With DFT-LDA, we obtain for TiNiCo₆ in Fm3̄m, No. 225 (remark: doubtful: it includes the strain energy of another functional's geometry) a formation energy referenced to the Pm3̄m phases of TiCo₃ and NiCo₃ of 66.64 meV atom⁻¹.